compound & symmetry & case & functional & remark & result \\
\hline
m-hafnia & - & Na-on-Hf substitution, total spin moment of 1 μB in the -2 charge state and 0 μB in the -3 charge state & DD-r2SCAN & one charge is never the lowest (negative U) & charge-state transition level (3-/2-) referenced to the VBM 1.86 eV; charge-state transition level (3-/2-) under the CBM 4.72 eV \\
α-quartz SiO2 & P3221 & interstitial O, net spin 1 μB at charge -1 and 0 μB at charge -2, in a metastable form at charge -2 & hybrid DFT (HSE06) & - & charge-state transition level (2-/-) referenced to the VBM 4.74 eV; charge-state transition level (2-/-) under the CBM 3.08 eV \\
zincblende gallium arsenide & - & B-vacancy pair (B$_{\mathrm{Ga}}$–V$_{\mathrm{As}}$), global-minimum configuration found for each charge state & hybrid DFT (HSE06) & - & charge-state transition level (+/3+) referenced to the VBM 0.17 eV \\
sapphire (aluminum oxide) & - & Se-on-O substitution, total spin moment of 1 μB in the +5 charge state and 0 μB in the +4 charge state & HISS & it has rearranged away from the named sites; an unsure charge correction; this method missed its lab check & charge-state transition level (4+/5+) referenced to the VBM 1.61 eV; charge-state transition level (4+/5+) under the CBM 7.83 eV \\
zinc-blende AlAs & F-43m & interstitial Li & DD-RSH-CAM + a hydrogenic model with r2SCAN's band mass & a lower state may be missing; this method missed its lab check & charge-state transition level (0/+) referenced to the VBM 2.19 eV; charge-state transition level (0/+) under the CBM 0.04 eV \\
zirconium dioxide (ZrO$_2$) & P4$_2$/nmc & Nb-on-Zr substitution & DD-RSH-CAM & less sure for a partly filled d or f shell; this method missed its lab check & charge-state transition level (0/+) referenced to the VBM 4.65 eV; charge-state transition level (0/+) under the CBM 2.01 eV; charge-state transition level (-/0) referenced to the VBM 5.11 eV; charge-state transition level (-/0) under the CBM 1.55 eV \\
2H-tungsten disulfide & P6$_3$/mmc & Ce-on-W substitution & DD-RSH-CAM & less sure for a partly filled d or f shell; not checked against measurements & charge-state transition level (2-/-) referenced to the VBM 0.75 eV; charge-state transition level (2-/-) under the CBM 0.87 eV \\
Rh atom dissolved interstitially in amorphous HfO$_2$ & - & average of the lowest-energy sites of the cells & DFT (r2SCAN) & not checked against measurements; a learned potential made the glass & charge-state transition level (+/3+) referenced to the VBM 1.38 eV; charge-state transition level (0/+) referenced to the VBM 2.83 eV; charge-state transition level (-/0) referenced to the VBM 2.99 eV \\
periclase (magnesium oxide) & - & Hf-on-Mg substitution, global-minimum configuration found for each charge state & DFT (r2SCAN) & not checked against measurements & charge-state transition level (0/+) referenced to the VBM 5.52 eV; pressure dependence of the (+1/0) level above E$_V$, d(E$_T$ − E$_V$)/dP 9 meV/GPa; pressure coefficient of the energy separation from the (+1/0) level up to the CBM 52 meV/GPa \\
an extra Ru atom in amorphous SiO2 with one OH group to six Si & - & mean over cells' lowest sites & DFT (r2SCAN) & not checked against measurements; the glass is a bond-switching model & charge-state transition level (+/2+) referenced to the VBM 1.61 eV; charge-state transition level (0/+) referenced to the VBM 3.25 eV; charge-state transition level (-/0) referenced to the VBM 4.63 eV \\
β-gallium(III) oxide & - & Ga vacancy, on Ga bonded to 4 O at 1.84 Å on average, magnetization 3 μB per cell at charge +2 and 2 μB per cell at charge +1 & DFT (r2SCAN) & the same atoms are lower as another defect; the spin is unsure; one charge would lose its carrier to a band; this method missed its lab check & charge-state transition level (+/2+) referenced to the VBM -0.01 eV; charge-state transition level (+/2+) under the CBM 3.03 eV \\
wurtzite aluminum nitride & P6$_3$mc & Ni-on-Al substitution, global-minimum configuration found for each charge state & DD-r2SCAN & not checked against measurements & charge-state transition level (2-/-) referenced to the VBM 5.68 eV; pressure dependence of the (-1/-2) level above E$_V$, d(E$_T$ − E$_V$)/dP 12 meV/GPa; pressure coefficient of the energy separation from the (-1/-2) level up to the CBM 32 meV/GPa \\